DFT results

With r2SCAN, we obtain for a (001)-oriented ordered Ag₂Te₀.₅Se₂.₅ surface [I4/m] (terminated by Ag₄TeSe₅ over Ag₄TeSe₅) an outer atoms move out from slab middle (Ag) of -0.16 Å and an outer atoms move out from slab middle (Te) of 0.26 Å.
With r2SCAN, we obtain for a (112̄0)-oriented Mg₃IrO₆ surface [R3̄] (terminated by a half layer of Mg over O) an outer atoms move out from slab middle (Mg) of -0.83 Å.
With r2SCAN, we obtain for a (110)-oriented BaHg surface [Pm3̄m] (terminated by BaHg over BaHg) an outer atoms move out from slab middle (Ba) of 0.03 Å and an outer atoms move out from slab middle (Hg) of -0.24 Å.
Calculations on a (110)-oriented surface of cadmium diarsenide (CdAs₂) [I4₁22] (terminated by a half layer of Cd over 2 As) with r2SCAN+rVV10 yield an outer atoms move out from slab middle (Cd) of -0.61 Å.
With r2SCAN+rVV10, we obtain for the (111) surface of Y2MnSe4 [Fd-3m] (ending in half a plane of Y over Mn) an outer atoms move out from slab middle (Y) of -0.41 Å.
With r2SCAN, we obtain for a (311̄)-oriented Hf₂Ti₂N₃ surface [C2/m] (terminated by Ti over Hf₂N₃) an outer atoms move out from slab middle (Ti) of -0.11 Å.
Calculations on a (011̄2)-oriented surface of barium silicofluoride (BaSiF₆) [R3̄m] (terminated by a half layer of F over 2 F and BaSi) with r2SCAN yield an outer atoms move out from slab middle (F) of -0.04 Å.
With r2SCAN+U, we obtain for a (011̄2)-oriented MnTi₄(PO₄)₆ surface [R3̄] (terminated by P over 2 O) an outer atoms move out from slab middle (P) of -0.28 Å.
With r2SCAN, we obtain for a (021)-oriented YNiGa₂ surface [Cmcm] (terminated by Y over Ga) an outer atoms move out from slab middle (Y) of -0.10 Å.
Calculations on a (001)-oriented CuCd₂GaTe₄ surface [I4̄2m] (terminated by a half layer of Cd over 2 Te) with r2SCAN+rVV10 yield an outer atoms move out from slab middle (Cd) of -1.45 Å.
With r2SCAN, we obtain for a (001)-oriented ScCu₂Si₂ surface [I4/mmm] (terminated by a half layer of Sc over Si) an outer atoms move out from slab middle (Sc) of -0.42 Å.
With r2SCAN, we obtain for a (001)-oriented YTiGe surface [P4/nmm] (terminated by Y over Ge) an outer atoms move out from slab middle (Y) of -0.09 Å.